- monoclinic La2CaSrS4 [P2/m]: r2SCAN+rVV10 width of the energy range where the principal components of Re ε differ in sign 0.00 eV, ⟨ε2^inter⟩ (800–2500 nm) 3.3
- monoclinic InTe2Se [P2_1/m]: r2SCAN+rVV10 width of the energy range where the principal components of Re ε differ in sign 1.30 eV, ⟨ε2^inter⟩ (800–2500 nm) 11
- SrMgZnIn2 [I-4m2]: r²SCAN width of the energy range where the principal components of Re ε differ in sign 0.00 eV, ⟨ε2^inter⟩ (800–2500 nm) 16
- monoclinic InAu2Sr2 [C2/c]: r²SCAN width of the energy range where the principal components of Re ε differ in sign 0.00 eV, ⟨ε2^inter⟩ (800–2500 nm) 41
- monoclinic Sn2GaIn6 [C2/m]: r²SCAN width of the energy range where the principal components of Re ε differ in sign 0.00 eV, ⟨ε2^inter⟩ (800–2500 nm) 90
- orthorhombic ZnHf [Cmcm]: r²SCAN width of the energy range where the principal components of Re ε differ in sign 0.00 eV, ⟨ε2^inter⟩ (800–2500 nm) 26
- tetragonal Zn4Mg2La [I4/mmm]: r²SCAN width of the energy range where the principal components of Re ε differ in sign 0.00 eV, ⟨ε2^inter⟩ (800–2500 nm) 52
- orthorhombic CuZr3 [Imm2]: r²SCAN width of the energy range where the principal components of Re ε differ in sign 0.00 eV, ⟨ε2^inter⟩ (800–2500 nm) 52